1. Rb2PdH6 (Fm-3m), +1.6% uniaxial strain along [110]: DFT-r2SCAN strain-induced change in total energy 0.262 meV/atom, σ_uniaxial (tensile > 0) 0.303 GPa
2. wurtzite GaP (P63mc), +1.5% biaxial strain in the (10-10) plane, other dimensions held: DFT-PBEsol strain-induced change in total energy 5.742 meV/atom, ⟨σ_∥⟩ (tension positive) 2.951 GPa
3. Cs5H3F2 (C2/m), (001) in-plane biaxial strain of -2.4%: PET-MAD-S 1.6 (machine-learned potential) strain-induced change in total energy 3.027 meV/atom, ⟨σ_∥⟩ (tension positive) -0.690 GPa
4. Cu2AgPS4 (Pmn2_1), +1.6% biaxial (001) strain at constant perpendicular cell length: DFT-r2SCAN strain-induced change in total energy 4.919 meV/atom, ⟨σ_∥⟩ (tension positive) 2.568 GPa
5. Ga3InP3Sb (P3m1), +1.6% biaxial (11-20) strain at constant perpendicular cell length: r2SCAN+D3(BJ)-ATM+SOC strain-induced change in total energy 6.384 meV/atom, ⟨σ_∥⟩ (tension positive) 2.632 GPa
6. ZnSe, +1.5% [001] uniaxial strain: DFT-r2SCAN strain-induced change in total energy 0.828 meV/atom, σ_uniaxial (tensile > 0) 0.793 GPa
7. Ga2In2S3Se (R3m), (0001) in-plane biaxial strain of +1%: optB88-vdW strain-induced change in total energy 1.500 meV/atom, ⟨σ_∥⟩ (tension positive) 0.890 GPa
8. MgZn4Se5 (I-4m2), -3% biaxial strain in the (001) plane: DFT (LDA) strain-induced change in total energy 8.684 meV/atom, ⟨σ_∥⟩ (tension positive) -2.159 GPa
9. cristobalite-type AlPO4 (I-4), (001) in-plane biaxial strain of -2%: r2SCAN+rVV10 strain-induced change in total energy 1.828 meV/atom, ⟨σ_∥⟩ (tension positive) -0.630 GPa
10. InLiTe2 (P-3m1), +1.5% strain along [11-20], no Poisson relaxation: DFT-r2SCAN strain-induced change in total energy 1.284 meV/atom, σ_uniaxial (tensile > 0) 0.977 GPa
11. Pd5CuTi2 (I4/mmm), (001) in-plane biaxial strain of -1.2%: EAM (force field) strain-induced change in total energy 1.449 meV/atom, ⟨σ_∥⟩ (tension positive) -1.316 GPa
12. rutile HfO2, (001) in-plane biaxial strain of +1%: TM strain-induced change in total energy 2.672 meV/atom, ⟨σ_∥⟩ (tension positive) 3.687 GPa
13. beta-Ga2Se3 (Cc), (010) in-plane biaxial strain of +3%: DFT-PBEsol strain-induced change in total energy 10.70 meV/atom, ⟨σ_∥⟩ (tension positive) 2.231 GPa
14. InBN2 (P-4m2), (110) in-plane biaxial strain of -0.75%: DFT-r2SCAN strain-induced change in total energy 1.458 meV/atom, ⟨σ_∥⟩ (tension positive) -2.867 GPa
15. Cd3MgS2Se2 (R3m), (0001) in-plane biaxial strain of +1%: DFT-PBEsol strain-induced change in total energy 1.614 meV/atom, ⟨σ_∥⟩ (tension positive) 1.250 GPa
16. Ge2SiN4 (Fd-3m), +3% biaxial (111) strain at constant perpendicular cell length: DFT-PBEsol strain-induced change in total energy 33.62 meV/atom, ⟨σ_∥⟩ (tension positive) 17.80 GPa
17. Fe4Y2Si3Ge (Amm2), (001) in-plane biaxial strain of +1.2%: PET-OMat-S (machine-learned potential) strain-induced change in total energy 2.843 meV/atom, ⟨σ_∥⟩ (tension positive) 2.528 GPa
18. Ba2H3Br (P-3m1), [11-20], [1-100] shear strain component = +4.5%: PET-MAD-S 1.6 (machine-learned potential) strain-induced change in total energy 3.192 meV/atom, shear component of the stress tensor 1.067 GPa
19. SnCdPbS3 (P3m1), (0001) in-plane biaxial strain of +1.5%: DFT (LDA) strain-induced change in total energy 2.935 meV/atom, ⟨σ_∥⟩ (tension positive) 1.439 GPa
20. CdZnAt4 (P222_1), [010], [001] shear strain component = +1.8%: r2SCAN+D3(BJ) strain-induced change in total energy 0.454 meV/atom, shear component of the stress tensor 0.192 GPa
21. Ti4PAsBiSb (P2/m), +3% biaxial (001) strain at constant perpendicular cell length: MACE-MPA-0 (machine-learned potential) strain-induced change in total energy 18.33 meV/atom, ⟨σ_∥⟩ (tension positive) 4.822 GPa
22. NaLiAg2HfS4 (P-42m), +1% biaxial strain in the (001) plane: SCAN strain-induced change in total energy 1.119 meV/atom, ⟨σ_∥⟩ (tension positive) 0.754 GPa
23. AuK2Cs3Sb2 (R-3m), (0001) in-plane biaxial strain of -1.2%: DFT-r2SCAN strain-induced change in total energy 1.591 meV/atom, ⟨σ_∥⟩ (tension positive) -0.526 GPa
24. antiperovskite SnSr3O, (001) in-plane biaxial strain of -2.4%: r2SCAN+SOC strain-induced change in total energy 11.58 meV/atom, ⟨σ_∥⟩ (tension positive) -2.994 GPa
25. In4S4TeSe (Imm2), [010], [001] shear strain component = +1.5%: DFT-r2SCAN strain-induced change in total energy 0.307 meV/atom, shear component of the stress tensor 0.207 GPa
26. AgCuB2S2Se2 (C2), (010) in-plane biaxial strain of -0.8%: DFT (LDA) strain-induced change in total energy 0.850 meV/atom, ⟨σ_∥⟩ (tension positive) -1.088 GPa
27. Al3InN4 (R3m), +3.6% biaxial (0001) strain at constant perpendicular cell length: DFT-PBEsol (remark: doubtful) strain-induced change in total energy 37.21 meV/atom
28. GaAlY6N2 (Fm-3m), [110], [001] shear strain component = +4.5%: PET-OMat-S (machine-learned potential) strain-induced change in total energy 8.682 meV/atom, shear component of the stress tensor 2.861 GPa
29. tetragonal SiS2 (I-42d), +1.6% biaxial strain in the (100) plane: SG4 strain-induced change in total energy 2.118 meV/atom, ⟨σ_∥⟩ (tension positive) 1.040 GPa
30. InGa2P3 (I-4m2), +3% biaxial strain in the (001) plane, other dimensions held: DFT-PBEsol strain-induced change in total energy 18.79 meV/atom, ⟨σ_∥⟩ (tension positive) 4.584 GPa
31. PbSnS2 (R-3m), +1.5% biaxial strain in the (0001) plane: DFT-PBEsol strain-induced change in total energy 2.714 meV/atom, ⟨σ_∥⟩ (tension positive) 1.206 GPa
32. Ca2MgN2 (C2/m), +0.5% biaxial strain in the (001) plane: DFT (LDA) strain-induced change in total energy 0.435 meV/atom, ⟨σ_∥⟩ (tension positive) 0.789 GPa